Simulation summary

YScCSe [P-6m2]; r2SCAN meta-GGA; Y 4d orbital occupancy per atom: 1.9; Sc 3d orbital occupancy per atom: 1.6; C 2p orbital occupancy per atom: 3.5; normalized first moment of the occupied C 2p projected density of states about E_F: -1.51 eV; Se 4p orbital occupancy per atom: 4.7; normalized first moment of the occupied Se 4p projected density of states about E_F: -3.40 eV
1T-tantalum disulfide; r2SCAN+rVV10; Ta 5d orbital occupancy per atom: 3.8; S 3p orbital occupancy per atom: 4.4; normalized first moment of the occupied S 3p projected density of states about E_F: -4.15 eV
RhAsO4 [I41md]; r2SCAN meta-GGA; Rh 4d orbital occupancy per atom: 7.2; occupied Rh 4d band center relative to the valence band maximum: -2.95 eV; As 4s orbital occupancy per atom: 0.8; occupied As 4s band center relative to the valence band maximum: -11.39 eV; As 4p orbital occupancy per atom: 1.2; occupied As 4p band center relative to the valence band maximum: -7.78 eV
La2PdAu3In4 [P-4m2]; r2SCAN meta-GGA; La 5d orbital occupancy per atom: 2.0; normalized first moment of the occupied La 5d projected density of states about E_F: -2.12 eV; La 4f orbital occupancy per atom: 0.1; normalized first moment of the occupied La 4f projected density of states about E_F: -1.56 eV; Pd 4d orbital occupancy per atom: 9.4; normalized first moment of the occupied Pd 4d projected density of states about E_F: -2.83 eV
SrMg4Au [Pmma]; r2SCAN meta-GGA; Au 5d orbital occupancy per atom: 9.8; normalized first moment of the occupied Au 5d projected density of states about E_F: -5.21 eV
Y2Ni2In3 [C2/m]; r2SCAN meta-GGA; Y 4d orbital occupancy per atom: 2.1; normalized first moment of the occupied Y 4d projected density of states about E_F: -2.01 eV; Ni 3d orbital occupancy per atom: 8.9; normalized first moment of the occupied Ni 3d projected density of states about E_F: -1.75 eV; In 5s orbital occupancy per atom: 1.1; normalized first moment of the occupied In 5s projected density of states about E_F: -6.12 eV
LaCu11Al [C2/m]; r2SCAN meta-GGA; La 5d orbital occupancy per atom: 2.5; normalized first moment of the occupied La 5d projected density of states about E_F: -2.96 eV; La 4f orbital occupancy per atom: 0.2; normalized first moment of the occupied La 4f projected density of states about E_F: -2.33 eV; Cu 3d orbital occupancy per atom: 9.8; normalized first moment of the occupied Cu 3d projected density of states about E_F: -3.19 eV
W2Ir2PtB5 [Imm2]; r2SCAN meta-GGA; B 2p orbital occupancy per atom: 2.5; normalized first moment of the occupied B 2p projected density of states about E_F: -5.47 eV
TiCo2Au [P4/mmm]; r2SCAN meta-GGA; Ti 3d orbital occupancy per atom: 2.9; normalized first moment of the occupied Ti 3d projected density of states about E_F: -2.76 eV; Co 3d orbital occupancy per atom: 7.9; normalized first moment of the occupied Co 3d projected density of states about E_F: -2.19 eV; Au 5d orbital occupancy per atom: 9.5; normalized first moment of the occupied Au 5d projected density of states about E_F: -6.22 eV
Cs2Ag2PaSe4 [C2/m]; r2SCAN+rVV10; Cs 5p orbital occupancy per atom: 6.0; occupied Cs 5p band center relative to the valence band maximum: -9.53 eV; Ag 4d orbital occupancy per atom: 9.8; occupied Ag 4d band center relative to the valence band maximum: -4.52 eV; Pa 6d orbital occupancy per atom: 2.4; Pa 5f orbital occupancy per atom: 1.9
Ca2Rh5GaGe2 [P4/mbm]; r2SCAN meta-GGA; Ge 4s orbital occupancy per atom: 1.4; normalized first moment of the occupied Ge 4s projected density of states about E_F: -9.84 eV; Ge 4p orbital occupancy per atom: 2.8; normalized first moment of the occupied Ge 4p projected density of states about E_F: -4.08 eV
AuAlTe2 [Cc]; r2SCAN+rVV10; Au 5d orbital occupancy per atom: 9.7; occupied Au 5d band center relative to the valence band maximum: -4.28 eV; Al 3p orbital occupancy per atom: 1.9; Te 5s orbital occupancy per atom: 1.8; occupied Te 5s band center relative to the valence band maximum: -11.28 eV; Te 5p orbital occupancy per atom: 4.4